First-principles data

According to HSE06, SrTa4O11 [#182] (at 12 GPa) has a calculated min. direct gap of 5.474 eV.
According to MACE-MPA-0 (machine-learned potential), In4Si3GeO14 [R-3m] (remark: without LO-TO splitting) has a top zone-centre optical mode of 815 cm-1.
According to r2SCAN+rVV10, MoPt3S8 [C2/m] (remark: not the ground state) has a net spin moment of 0.17 μB per atom.
At the r²SCAN level, Y5HfZn6 [#71] shows an enthalpy of formation of -0.34 eV atom⁻¹.